Q: What does PBEsol on HSE06 geometries give for Be on Ga's site next to In on Ga's site in wurtzite GaN (space group P63mc) (charge 0, spin 1/2, about C1 symmetry, nucleus: Ga with 4 N at 1.93 to 1.95 Å, 1.94 Å from the atom with the most spin) (remark: the isotropic part lacks core polarization)?
A: The A_iso(⁶⁹Ga) is -71.6 MHz and the ⁶⁹Ga anisotropic hyperfine parameter b (A∥ = a + 2b) is -1.38 MHz.

Q: What does ωB97M-V/SMD//B3LYP-D4 with 12 explicit outer waters plus a DLPNO-CCSD(T) correction found without them give for the aqueous-phase conversion of [Sn(HSO4)(H2O)4]⁺ to [Sn(SO4)(H2O)3] with release of H2O and H⁺ (ligand, in any protonation state: sulfate) (remark: the same calculation in ωB97M-V/SMD missed its lab check; the method's mean absolute error on like measurements is 1.9 log units)?
A: The pKa (25 °C) is -2.7.

Q: What does HISS give for Rh on Hf's site in HfZrO4 (space group Pc) (net spin 1 μB at charge -2 and 0 μB at charge -3, in a metastable form at charge -2) (remark: such values missed their lab check)?
A: The reorganization energy in charge state -2, from the optimized geometry of charge state -3 is 1.20 eV, the dimensionless Huang–Rhys coupling constant S for the defect relaxing in charge state -2 from its charge -3 geometry is 34, the effective mode energy in charge state -2, one-dimensional -2/-3 configuration coordinate is 30 meV, the reorganization energy in charge state -3, from the optimized geometry of charge state -2 is 1.22 eV, the dimensionless Huang–Rhys coupling constant S for the defect relaxing in charge state -3 from its charge -2 geometry is 35 and the effective mode energy in charge state -3, one-dimensional -2/-3 configuration coordinate is 29 meV.

Task: estimate the GGA-PBEsol result for NaCl-type ZnO with 4 Be substituted for Zn per 16 formula units (SG P1, 1 SQS cell, unstressed) (remark: not checked against measurements; the rock-salt cell is probably only metastable; the rock-salt cell is far from its ideal form; functionals give different forms of the rock-salt cell).
Answer: lowest optical phonon frequency ω(Γ) for the 32-atom cell with no LO-TO correction 54 cm⁻¹ and highest zone-centre optical phonon frequency in the 32-atom cell without LO-TO splitting 962 cm⁻¹

Q: What does LAK on r2SCAN geometries give for an O atom (bonded to 3 In; 3.05 Å from the defect) at an O vacancy (charge +2; the missing O was bonded to 3 In and 1 Ga; nearest metals In at 2.2 Å, Ga at 2.2 Å, In at 2.3 Å, In at 2.5 Å and In at 3.3 Å) in amorphous indium gallium oxide with an atomic In:Ga ratio of 3:1 (remark: such values missed their lab check; a learned potential made the glass; the structure isn't a minimum in HSE06)?
A: The ¹⁷O quadrupole coupling C_Q (eQV_zz/h) is 3.60 MHz.

Task: estimate the r2SCAN molecular dynamics result for the recoil ejection of HfF4 from the surface of reconstructed clean monoclinic HfO2(001) in which each replaced O then gave way to 2 F, at 11.4 per nm² (E_kick = 19.1 eV away from the surface along its normal, on HfF4 as a whole incl. bridging ligands, single run, 2 Hf-O, 1 Hf-F and 4 F-Hf anchoring bonds, Hf 1.22 Å below the topmost atom, 1.06 nm² cell, 0 K) (remark: may be off, as the trajectory didn't conserve energy well).
Answer: restoring force on the HfF4 group at t = 14.78 fs 7.69 eV/Å, restoring force on the HfF4 group at t = 29.65 fs 6.17 eV/Å, restoring force on the HfF4 group at t = 47.9 fs 4.29 eV/Å, restoring force on the HfF4 group at t = 64.85 fs 3.21 eV/Å, restoring force on the HfF4 group at t = 85.54 fs 2.34 eV/Å and restoring force on the HfF4 group at t = 108.88 fs 2.32 eV/Å

Task: estimate the harmonic transition-state theory on r2SCAN+rVV10//rev-vdW-DF2 result for the reaction Ru(Me-amd)2(CO)2* → Ru(CH3NC(CH3)NCH2)(Me-amd)(CO)2* + H* on Ru(0001) precovered with 5.0 H per nm² (1.59 nm² cell, Me-amd: N,N'-dimethylacetamidinate) (remark: the same calculation in rev-vdW-DF2 missed its lab check on clean surfaces' barriers; the search may have missed a lower arrangement of the layer; may be too fast, as any rise to the separated fragments isn't counted).
Answer: log10(k1/s⁻¹), forward step, T = 200 °C 9.3, log10(k1/s⁻¹), forward step, T = 300 °C 10.0 and log10(k1/s⁻¹), forward step, T = 400 °C 10.5

Task: estimate the r2SCAN+rVV10 on rev-vdW-DF2 geometries result for an ordered monolayer of the aminosilane C10H16F9NSi (O-H* + R-SiMe2(NMe2) → O-SiMe2R* + HNMe2, R = 1H,1H,2H,2H-perfluorohexyl) on α-quartz SiO2(0001) with 9.7 geminal silanols per nm² (1.95 molecules per nm², 2 per cell) (remark: not checked against measurements).
Answer: reaction energy per molecule relative to the uncoated surface and gas-phase molecules (negative = favorable) -0.97 eV